Calculated properties

Task: estimate the PBEsol on r²SCAN+rVV10 geometries result for a freestanding (001)-oriented brookite (Pbca) TiO2 film 6 cation layers thick (reference cell for hkl: 9.2 × 5.4 × 5.1 Å, adsorbate loading per face: 2 NH3 per 50 Å²) (remark: not checked against measurements; these methods wrongly put other TiO2 phases below rutile).
Answer: energy with respect to bulk rutile (P42/mnm) and gas-phase NH3 at 0 K 58.1 meV per cation and parent-crystal energy referenced to the bulk P42/mnm rutile phase -41.9 meV per cation